Calculated properties

K2Cu(SO4)2·6H2O (P2_1/c); r²SCAN+U; number of 3p electrons per potassium atom in filled states 6.0; centroid of the occupied K 3p PDOS (E_VBM = 0) -11.26 eV; number of 3d electrons per copper atom in filled states 9.2; centroid of the occupied Cu 3d PDOS (E_VBM = 0) -3.05 eV; number of 1s electrons per hydrogen atom in filled states 0.4; centroid of the occupied H 1s PDOS (E_VBM = 0) -7.20 eV
Ba3GaSb3 (Cmce); r²SCAN+rVV10; number of 5p electrons per barium atom in filled states 6.0; centroid of the occupied Ba 5p PDOS (E_VBM = 0) -13.54 eV; number of 4s electrons per gallium atom in filled states 1.2; centroid of the occupied Ga 4s PDOS (E_VBM = 0) -6.75 eV; number of 4p electrons per gallium atom in filled states 2.2; number of 5s electrons per antimony atom in filled states 1.7
C14H22I2N2O4PtS2 (P-1); r²SCAN+rVV10; number of 5p electrons per iodine atom in filled states 5.4; centroid of the occupied I 5p PDOS (E_VBM = 0) -1.23 eV
Pd5Ag2Au5 (C2/m); DFT (r2SCAN); number of 4d electrons per palladium atom in filled states 9.5; centre of gravity of the occupied Pd 4d states with respect to the Fermi energy -1.99 eV; number of 4d electrons per silver atom in filled states 9.8; centre of gravity of the occupied Ag 4d states with respect to the Fermi energy -4.23 eV; number of 5d electrons per gold atom in filled states 9.7; centre of gravity of the occupied Au 5d states with respect to the Fermi energy -4.01 eV
RbTaB2O6 (Pmn2_1); DFT (r2SCAN); number of 2p electrons per oxygen atom in filled states 4.9; centroid of the occupied O 2p PDOS (E_VBM = 0) -2.66 eV
Ba3Al3P5 (R-3c); r²SCAN+rVV10; number of 5p electrons per barium atom in filled states 6.0; centroid of the occupied Ba 5p PDOS (E_VBM = 0) -13.13 eV; number of 3p electrons per aluminum atom in filled states 1.9; number of 3p electrons per phosphorus atom in filled states 4.4; centroid of the occupied P 3p PDOS (E_VBM = 0) -2.03 eV
Ti2GeSi3 (Pmmn); DFT (r2SCAN); number of 3p electrons per silicon atom in filled states 2.8; centre of gravity of the occupied Si 3p states with respect to the Fermi energy -4.50 eV
Ba2Zn6Ge3 (P-62m); DFT (r2SCAN); number of 5p electrons per barium atom in filled states 6.0; centre of gravity of the occupied Ba 5p states with respect to the Fermi energy -13.65 eV; number of 3d electrons per zinc atom in filled states 10; centre of gravity of the occupied Zn 3d states with respect to the Fermi energy -7.54 eV; number of 4s electrons per germanium atom in filled states 1.7; centre of gravity of the occupied Ge 4s states with respect to the Fermi energy -8.57 eV
Zr6PtSb2 (P-62m); DFT (r2SCAN); number of 4d electrons per zirconium atom in filled states 3.1; centre of gravity of the occupied Zr 4d states with respect to the Fermi energy -1.79 eV; number of 5d electrons per platinum atom in filled states 8.7; centre of gravity of the occupied Pt 5d states with respect to the Fermi energy -4.35 eV; number of 5s electrons per antimony atom in filled states 1.5; centre of gravity of the occupied Sb 5s states with respect to the Fermi energy -10.23 eV
SrLaO2At (P21/m); r²SCAN+rVV10; number of 5d electrons per lanthanum atom in filled states 1.3; centroid of the occupied La 5d PDOS (E_VBM = 0) -1.61 eV; number of 4f electrons per lanthanum atom in filled states 0.2; centroid of the occupied La 4f PDOS (E_VBM = 0) -0.80 eV; number of 2p electrons per oxygen atom in filled states 4.9; centroid of the occupied O 2p PDOS (E_VBM = 0) -1.02 eV
BaAu4Al8Si (I4/mmm); DFT (r2SCAN); number of 3p electrons per silicon atom in filled states 3.4; centre of gravity of the occupied Si 3p states with respect to the Fermi energy -2.92 eV
(CNS3Br)(AsF6) (P-1); r²SCAN+rVV10; number of 2p electrons per nitrogen atom in filled states 3.3; centroid of the occupied N 2p PDOS (E_VBM = 0) -4.54 eV; number of 3p electrons per sulfur atom in filled states 3.5; centroid of the occupied S 3p PDOS (E_VBM = 0) -4.29 eV; number of 4p electrons per bromine atom in filled states 4.8; centroid of the occupied Br 4p PDOS (E_VBM = 0) -2.65 eV
CrCo3P4 (Pm); DFT (r2SCAN); number of 3d electrons per chromium atom in filled states 5.5; centre of gravity of the occupied Cr 3d states with respect to the Fermi energy -2.42 eV; number of 3d electrons per cobalt atom in filled states 8.0; centre of gravity of the occupied Co 3d states with respect to the Fermi energy -2.45 eV; number of 3p electrons per phosphorus atom in filled states 3.5; centre of gravity of the occupied P 3p states with respect to the Fermi energy -5.13 eV
Au6AlGe2 (C2/m); DFT (r2SCAN); number of 4p electrons per germanium atom in filled states 2.7; centre of gravity of the occupied Ge 4p states with respect to the Fermi energy -4.19 eV
Sr6BiSb2As (P2_1/c); r²SCAN+rVV10; number of 6s electrons per bismuth atom in filled states 1.8; centroid of the occupied Bi 6s PDOS (E_VBM = 0) -9.52 eV; number of 6p electrons per bismuth atom in filled states 5.0; centroid of the occupied Bi 6p PDOS (E_VBM = 0) -0.82 eV; number of 5s electrons per antimony atom in filled states 1.8; centroid of the occupied Sb 5s PDOS (E_VBM = 0) -7.84 eV
MnRh8Pt2 (C2/m); DFT (r2SCAN); number of 3d electrons per manganese atom in filled states 5.5; centre of gravity of the occupied Mn 3d states with respect to the Fermi energy -2.87 eV; number of 4d electrons per rhodium atom in filled states 8.2; centre of gravity of the occupied Rh 4d states with respect to the Fermi energy -2.95 eV; number of 5d electrons per platinum atom in filled states 8.8; centre of gravity of the occupied Pt 5d states with respect to the Fermi energy -3.87 eV